| Formula | Space group | System | Theory | Remark | Hole mass (harmonic mean over directions) [m_e] |
|---|---|---|---|---|---|
| CuHFCl | R3m, rhombohedral | biaxially strained by +2% in the (0001) plane, cell otherwise fixed | LDA | doubtful | 0.805 |